Computed values

Compound  Case  Functional  Remark  Apparent barrier (transition state vs. separated reactants) [eV]  Activation energy from the adsorbed state [eV]  Energy change of reaction from isolated reactants to adsorbed products [eV]  ΔE, separated reactants → separated products [eV]
amorphous HfO2 with 6.7 OH per nm²  reaction O-[C3H9Si]* + ZnEt2 → O-ZnEt* + [C3H9Si]Et (ZnEt2 = diethylzinc) at a full inhibitor layer of (dimethylamino)trimethylsilane (bound by SiMe3(NMe2) + H* → SiC3H9* + C2H7N; 2.5 per nm²), 1.19 nm² cell  rev-vdW-DF2//r2SCAN+rVV10  not checked against measurements; one patch of a glass that a learned potential made  1.86  2.32  -0.53  0.12